{"compound": "cubic RhInBi", "space_group": "F-43m, no. 216", "method": "DFT (r2SCAN)", "cell parameter a [Å]": 6.491}
{"compound": "monoclinic trivanadium tetrasulfide", "space_group": "C2/m, no. 12", "system": "(010) surface, film 7.9 angstroms in thickness", "method": "DFT-PBEsol", "remark": "not the ground state", "magnetic moment [μ_B/atom]": 0.40}